r²SCAN+rVV10 predicts that vacancy-ordered double perovskite K₂PtBr₆(331) (2 Br (out of KBr₃) termination above KBr (out of KBr₃) and Pt, from the bulk band edges) has a conduction band minimum below the vacuum level of 5.6 eV.

r2SCAN predicts that Cu3Au-type PdCu₃(110) (PdCu termination above 2 Cu) has a vacuum work function of 4.4 eV.

r²SCAN with HSE06 band edges predicts that interstitial Be in CdBeSe2 (Pna21) (in the growth that favours it most) (remark: further charges may be stable) has an E_form (E_F at midgap) of 2.26 eV.

r2SCAN gives a dilute solid solution of manganese in V₅S₄ (I4/m) (remark: it replaces V; with a chemical potential of 0.0 eV for the replaced atom) a solution energy referenced to the solute's elemental chemical potential of 0.52 eV.

r2SCAN predicts that Zn₄OS₃(110) (P4̄3m) (Zn₂OS termination above Zn, from the bulk band edges) has a VBM depth below vacuum of 5.8 eV.

r²SCAN with HSE06 band edges gives a hydrogen interstitial in BaMo₃O₁₀ (P2₁/c) (at the defect's most favorable μ limit) (remark: further charges may be stable) an E_form (E_F at midgap) of -0.74 eV.

r2SCAN gives a chemically disordered alloy of Bi₀.₇₅Y₀.₂₅F₃ (Pnma) a mean nearest-neighbor Y–F bond distance of 2.34 Å and a mean nearest-neighbor Bi–F bond distance of 2.41 Å.

r2SCAN gives Cr₂AlC(011̄2) (R3m) (Cr termination above C, Cr and Al) a vacuum work function of 4.1 eV.

r²SCAN+rVV10 gives the (0001) surface of Ho5Sb3 (P63/mcm) (ending in 2 Ho over Ho3Sb3 and, on the other side, ending in Ho3Sb3 over 2 Ho) an average surface energy of 1.16 J m-2 and an average of the principal surface stresses (mean of both faces, tension positive) of 1.1 N/m.

HSE06 predicts that a complex of a gallium vacancy defect and a zinc substitutional on gallium in ZB GaAs (remark: Zn_Ga–v_Ga(0) can rearrange into a lower defect; the host may rearrange around Zn_Ga–v_Ga(0); Zn_Ga–v_Ga can rearrange into a lower defect) has a defect magnetic moment μ in the q = 0 state of 2 μB.

HSE06 predicts that a hydrogen interstitial in YAB (YAl₃(BO₃)₄) (R32) has a transition level (+/−) above E_v of 4.14 eV and a transition level (+/−) below E_c of 3.23 eV.

r2SCAN predicts that TaV₄W(311) (F4̄3m) (V termination above Ta) has a vacuum work function of 4.0 eV.